{"formula": "amorphous-phase Ga₂O₃", "case": "O atom (bonded to 3 Ga; 3.09 Å from the defect) (the higher in coupling of 2 such) at interstitial H (charge -1; as a hydroxyl; nearest metals Ga at 2.4 Å, Ga at 2.5 Å, Ga at 2.7 Å, Ga at 2.9 Å and Ga at 3.2 Å)", "xc": "HSE06 on r²SCAN geometries", "remark": "such values missed their lab check; a learned potential made the glass; metals trap two of the electrons; includes a lasting rearrangement of the glass", "¹⁷O quadrupolar coupling constant C_Q [MHz]": 5.95}
{"formula": "cubic RuAl", "sg": "#221", "case": "adsorbed Cl* on the (110) facet, (5 4 1̄) vicinal slab (unreconstructed, steps ∥ [11̄1], terrace width 10.9 Å), mid-terrace Cl, one Cl per 10.3 Å step length, bonds: 2×Al (terrace), 1×Ru (terrace)", "xc": "PBEsol", "height relative to the unrelaxed terrace [Å]": 1.86, "shortest Cl-Al interatomic distance [Å]": 2.48}
{"formula": "wurtzite AlN", "case": "Hf at the Al position adjacent to Sc at the Al position, charge state +1", "xc": "r2SCAN", "remark": "such values missed their lab check, which had only other elements", "Al 2p binding energy shift relative to defect-free bulk in the initial-state approximation (single atom 2.7 Å from the defect centre) [eV]": 0.45, "Al 2p binding energy shift relative to defect-free bulk in the initial-state approximation (single atom 2.8 Å from the defect centre) [eV]": 0.45, "Al 2p binding energy shift relative to defect-free bulk in the initial-state approximation (single atom 3.7 Å from the defect centre) [eV]": 0.58, "Al 2p binding energy shift relative to defect-free bulk in the initial-state approximation (single atom 4.1 Å from the defect centre) [eV]": 0.24, "initial-state chemical shift of the Al 2p binding energy with respect to the defect-free host, averaged over 2 atoms located 4.4 Å from the center of the defect [eV]": 0.33, "Al 2p binding energy shift relative to defect-free bulk in the initial-state approximation (single atom 6.1 Å from the defect centre) [eV]": 0.55}
{"formula": "clean (0001) surface of β-Si₃N₄", "case": "Ti atom (bonded to 4 O, and to N of the surface) of intact adsorbed Ti(OiPr)4, coverage 0.67 × 10¹⁴ cm⁻²", "xc": "r²SCAN on r²SCAN+rVV10 geometries", "remark": "the surface is metastable, as it has a lower form; less sure, as electrons probably drifted into a level that the hole pulls down", "q_Bader(Ti) with the core hole (hole charge included) [e]": 1.95, "change in adsorbate Bader electron population from the ground state to the core-hole state (overestimates electron transfer)": 0.63}
{"formula": "otherwise H-passivated (110) surface of Si", "case": "band of the Ge-H stretch of GeH bonded to Ge and two Si (one mode per cell) at the reacting site after the step PH3(g) → PH2* + H* (at two bonded surface atoms (bare Ge and bare Ge)), A_cell = 1.3 nm²", "xc": "rev-vdW-DF2", "remark": "the product may have lower forms", "mean bond distance of the stretching bonds [Å]": 1.556}
{"formula": "indium zinc oxide (amorphous, 5 In per 1 Zn)", "case": "O atom (of those within 4 Å) whose 1s level changes most at an O vacancy (charge 0)", "xc": "LAK on r²SCAN geometries", "remark": "such values missed their lab check; a learned potential made the glass; most sites may ionize in a larger cell; some sites aren't minima in HSE06; some sites include a lasting rearrangement of the glass", "site-averaged magnitude of C_Q for ¹⁷O (21 sites) [MHz]": 2.79, "¹⁷O NMR quadrupolar coupling magnitude abs(C_Q), lowest of 21 sites [MHz]": 0.73, "¹⁷O NMR quadrupolar coupling magnitude abs(C_Q), highest of 21 sites [MHz]": 4.93, "standard deviation (1σ) of the magnitude of the ¹⁷O quadrupolar coupling constant C_Q over 21 sites [MHz]": 1.37, "mean absolute nuclear quadrupole coupling constant C_Q of oxygen-17 across the 3 sites bonded to 2 indium and 2 zinc neighbours [MHz]": 2.76, "mean magnitude of the nuclear quadrupole coupling constant C_Q of ¹⁷O over the 4 sites bonded to 3 In [MHz]": 4.14}
{"formula": "4H-SiC(0001) (top Si atoms each bonded to one H) after replacing 9.2 H/nm² with Br", "case": "removal of one surface atom as CBr4(g), A = 0.98 nm² per surface cell", "xc": "HSE06//r²SCAN+rVV10", "remark": "not checked against measurements; a rebuilt layer, which a real surface needn't reach; an upper bound; on the hexagonally stacked one of this polytype's two terraces", "energy cost of removal at the easiest site found, with any ligands abstracted from the surface [eV]": 8.91}
{"formula": "gaseous GaMe3(PMe3)", "case": "name: trimethyl(trimethylphosphine)gallium", "xc": "G0W0@ωB97X-D3(BJ)//ωB97X-D3(BJ)", "remark": "not checked against measurements", "vertical ionization energy from occupied level 2 (counted from the HOMO, degenerate levels as one) [eV]": 9.2, "vertical ionization energy from occupied level 3 (counted from the HOMO, degenerate levels as one) [eV]": 12.7, "vertical ionization energy from occupied level 4 (counted from the HOMO, degenerate levels as one) [eV]": 12.7, "vertical ionization energy from occupied level 5 (counted from the HOMO, degenerate levels as one) [eV]": 13.1, "vertical ionization energy from occupied level 6 (counted from the HOMO, degenerate levels as one) [eV]": 14.4, "vertical ionization energy from occupied level 7 (counted from the HOMO, degenerate levels as one) [eV]": 14.9}
{"formula": "cubic C", "sg": "#227", "case": "Re at a substitutional site, total magnetic moment 2 μB for q = +1 and 1 μB for q = 0", "xc": "HISS", "remark": "such values missed their lab check", "classical (Franck-Condon) emission energy for radiative electron capture at charge +1 [eV]": 4.06, "vertical defect-to-conduction-band transition energy, initial charge 0 [eV]": 4.13, "vertical emission energy for recombination of a valence band hole with the defect in charge state 0 [eV]": 1.89, "vertical photoionization energy for hole emission from charge state +1 [eV]": 1.96}
{"formula": "gas-phase dissociative electron attachment e⁻ + InMe2(NC4H8) → InMe2 + NC4H8⁻", "case": "ligand: pyrrolidino", "xc": "CCSD(T)//ωB97X-D3(BJ)", "remark": "not checked against measurements", "0 K thermochemical limit for the reaction [eV]": 2.17}
{"formula": "cubic GaP", "case": "Cu at the Ga position, total magnetic moment 1 μB for q = -1 and 0 μB for q = -2", "xc": "HISS", "mass-weighted structural difference ΔQ = (Σ mi ΔR_i²)^½ between charge states -1 and -2 [amu^½ Å]": 1.68, "max. atomic displacement, -1/-2 [Å]": 0.07}
{"formula": "InGaZnO₄", "case": "O primary knock-on atom (PKA), layered, ordered Ga/Zn sites, lattice constants b < a < c, 2 Ga + 2 Zn neighbours, 182 atoms, T = 0 K, PKA direction [0.73 1 0.09], 38° from the nearest bond direction, impact parameter 0.5 Å on the O atom 3.2 Å along the path, single run with E_PKA = 15.7 eV", "xc": "r²SCAN molecular dynamics", "final N_vac(Ga)": 0.00, "final N_vac(In)": 0.00, "final N_vac(O)": 1, "final N_vac(Zn)": 0.00, "final N_int + N_off-site + N_antisite": 2, "number of replacement atoms (excluding antisites)": 0.00}
{"formula": "GaN(0001) with 0.75 ML Cl (relative to top-layer Ga)", "case": "ligand transfer Cl* + Hhfac → hfac* + HCl, which hands hfac to a top Ga atom (originally bonded to 3 N and 2 Cl), A = 1.05 nm² per surface cell", "xc": "rev-vdW-DF2//r²SCAN+rVV10", "remark": "r2SCAN+rVV10 missed its lab check on barriers; a higher saddle may lie on the way; a lower path may exist; includes a rearrangement after desorption; the polar slab has an unscreened field", "Ea,overall (largest rise from any state to a later one, incl. desorption) [eV]": 1.65}
{"formula": "antipolar Pbca Hf₀.₅Zr₀.₅O₂ (100) slab in vacuum (6 cation layers)", "case": "indexed with a = 10.0 Å, b = 5.2 Å, c = 5.1 Å, alternating Hf/Zr layers, coverage of 2 NH₃ per 27 Å² surface cell on each side", "xc": "PBEsol on r²SCAN+rVV10 geometries", "remark": "not checked against measurements", "surface formation energy (mean of both faces, relative to the crystal and free NH3 at 0 K) [J m⁻²]": 0.35, "excess energy over the bulk monoclinic (P21/c) polymorph and free NH₃ molecules at 0 K [meV per cation]": 137.4, "energy of the parent bulk crystal relative to the bulk monoclinic (P21/c) phase [meV per cation]": 40.9}
{"formula": "cubic Mo₃Si", "sg": "#223", "case": "interstitial In diffusion", "xc": "optB86b-vdW on r²SCAN geometries", "remark": "not checked against measurements", "Em (3D) [eV]": 2.76, "dissolution energy of In at the rate-limiting saddle point (reference: bulk indium) [eV]": 10.36}
{"formula": "[Rh(C₂H₇NO)(H₂O)₄]³⁺ dissolved in water", "case": "octahedral, singlet, ligand bound by 1 alcohol OH and 1 amine N, protonated at coordinated alcohol O; ligand, in any protonation state: ethanolamine", "xc": "B3LYP-D4/C-PCM with no outer waters", "remark": "a structure keeps a stray imaginary mode", "maximum harmonic vibrational wavenumber [cm-1]": 3780}
{"formula": "(111)-oriented rock-salt MgO/ZnO superlattice", "case": "repeating sequence of 2 then 2 cation planes, unstressed cell", "xc": "LDA", "remark": "not checked against measurements", "energy with respect to 0.5 rock-salt MgO + 0.5 wurtzite ZnO [meV per formula unit]": 105.5}
{"formula": "a single Au adatom on monolayer h-BN under 3% of biaxial tension", "xc": "r²SCAN+rVV10", "remark": "this method missed its lab check on barriers", "Ed (hopping, easiest direction) [eV]": 0.097}
{"formula": "missing nitrogen atom with 2 added hydrogen atoms near the interface of SiO₂ with the polar faces of Al₀.₂₅Ga₀.₇₅N", "case": "site in Al₀.₂₅Ga₀.₇₅N, distance to interface 1 = 1.3 Å, Al₀.₂₅Ga₀.₇₅N(0001) metal face next to SiO₂", "xc": "HSE06", "remark": "one site in one model; its depth differs with its charge", "net magnetic moment (spin only) in charge state -2 [μ_B]": 1, "highest Hirshfeld atomic spin density, on Ga, q = -2 [μ_B]": 0.42}
{"formula": "amorphous Si2N2O", "case": "reaction Si-O + H2S → Si-SH + H-O of one molecule with one Si-O bond, at one 1.63 Å bond picked for a low transition state and for a low product, with the attacked Si bonded to 3 O and 1 N, and the leaving O to 2 Si at an angle of 120° to the bond", "xc": "r²SCAN on r²SCAN+rVV10 geometries", "remark": "barely checked against measurements; a learned potential made the glass; probably about 0.2 eV too low, to judge by coupled cluster on molecules; the attacked bond doesn't fully break", "TS energy (relative to the isolated molecule and bare glass) [eV]": 1.08, "activation energy Ea from the lowest-energy pre-reaction state at the bond [eV]": 0.58}
{"formula": "TiSi", "sg": "Pnma", "case": "K migration by the vacancy mechanism, on Si's site, paired with a vacancy of Si, axes b < c < a", "xc": "r2SCAN", "remark": "not checked against measurements; the host rearranges differently round the pair and the lone vacancy; in the lowest pair an atom of Ti has filled the Si vacancy and left its own site empty", "solute–vacancy binding enthalpy at 0 K (positive when the pair is bound) [eV]": 1.62}
{"formula": "interstitial H close to the interface of Al₂O₃ on the As-terminated (001) surface of GaAs", "case": "3.5 Å into the amorphous Al2O3 from interface 2, the lower As-terminated (001) face of GaAs against Al2O3, bonded to 1 O at charge +1, bonded to 1 Al at charge -1", "xc": "HISS", "remark": "one site in one model; its depth differs with its charge; the same calculation in HSE06 missed its lab check", "trap energy ET − EV for the +1/-1 transition, with respect to the GaAs valence band [eV]": 0.32}
{"formula": "cubic RuSi", "sg": "#221", "case": "tensile axis ∥ [221], all other σij = 0", "xc": "PBEsol", "remark": "the same calculation in r2SCAN missed its lab check; in r2SCAN an instability sets in before the peak", "theoretical tensile strength, taken at the first true-stress peak [GPa]": 23.3}
{"formula": "Ge(111) with one Br bonded to every outermost Ge atom", "case": "etch step (*Ge)2GeBr2 + HF(g) → (*Ge)GeBr2F + *GeH (HF breaking the Ge-Ge back bond; once the site has reacted with 1 Br2), A = 1.25 nm² per surface cell", "xc": "r²SCAN+rVV10", "remark": "this method missed its lab check on barriers; a barrierless path may exist; a higher saddle may lie on the way; an adsorbed atom starts beneath the surface; includes the strain of a crowded layer; its electronic state is in doubt; other bonds change too; the path was followed in a higher electronic state; the saddle covers only a later part of the step; the saddle covers only part of the step", "reverse activation energy [eV]": 0.57}